1. Mg3Zn3Se4Te2 (space group P3m1), Sb incorporated on the Te sublattice (site 1 of 2), 1 out of 6: HSE06 computed HOMO-LUMO energy gap ΔEHL 0.000 eV
2. Au3Zn (space group P-6m2): LDA (remark: doubtful) N(E) within ~0.4 eV of EF 0.382 states/eV per atom
3. TiTa2 (space group I4/mmm), (110) face, 11.6 Å thick: EAM (force field) surface energy 1.78 J/m2
4. Y5P4Sb (space group R-3m), (11-20) face, 8.0 Å thick: r²SCAN mean nearest-neighbour distance 2.756 Å, film thickness t from the outermost nuclear positions 6.939 Å, shortest interatomic distance 2.697 Å
5. Ta10Nb3 (space group P-1): PET-OMat-S (machine-learned potential) Hill shear modulus 28.95 GPa, VRH-averaged elastic modulus E 82.50 GPa, Poisson's ratio νH in the Hill approximation 0.425, aggregate compressional wave velocity VP 3.893 km s⁻¹, transverse wave speed cT in a polycrystalline solid 1.408 km s⁻¹, Debye characteristic temperature from elastic data 180.8 K
6. Ca6NiAs2 (space group P-62m), (10-10) face, 20.4 Å thick: r2SCAN+rVV10 N(E) within ~0.2 eV of EF 0.493 states/eV per atom
7. Co2ZrSi2 (space group I4/mmm): HSE06 N(E) within ~0.4 eV of EF 0.296 states/eV per atom
8. Ge2Si7C (space group R3m), neutral Si vacancy (site 5 of 7), 30 atoms per supercell: PBEsol N(E) within ~0.4 eV of EF 0.259 states/eV per atom
9. Nb2MoSi2 (space group P4/mbm), neutral C interstitial, 30-atom cell, from the pure elements: SevenNet-l3i5 (machine-learned potential) formation energy E_f 0.06 eV
10. KRuO3 (space group R-3), neutral K vacancy, 70 atoms per supercell: r²SCAN (remark: doubtful: the cells may differ in a second way, such as a distortion that only some of them made, so their differences needn't come from the stated change) mean outward relaxation of the nearest neighbours around the defect -0.092 Å, maximum atomic displacement in the host lattice 0.500 Å
11. CoPdAu2In (space group P3m1): vdW-DF-C09 N(E) within ~0.4 eV of EF 1.044 states/eV per atom, largest local spin magnetic moment μ_spin 1.855 μ_B
12. CrNbCN (space group R3m): r²SCAN bulk modulus 271 GPa
13. Mn2CoAl (space group F-43m), Ge incorporated on the Mn sublattice (next to 4 Co and 4 Mn), 1 out of 16: HSE06 (remark: doubtful: the moment doesn't fit the electron count, so bands are partly filled on this k-mesh) computed HOMO-LUMO energy gap ΔEHL 0.000 eV, net spin magnetic moment per cell 65.25 μ_B, largest local spin magnetic moment μ_spin 3.825 μ_B
14. Au12CuIn3 (space group Amm2), neutral Au vacancy (site 1 of 7), 32 atoms per supercell: r²SCAN N(E) within ~0.4 eV of EF 0.306 states/eV per atom
15. BaPdSn3 (space group I4mm), (100) face, 9.8 Å thick: r2SCAN+SOC (remark: doubtful) N(E) within ~0.2 eV of EF 0.419 states/eV per atom
16. BiAlO3, (001)-oriented film, around 10 Å in thickness, indices relative to the ordered structure's axes, outermost Bi exchanged for Ga: HISS+SOC electron affinity 2.75 eV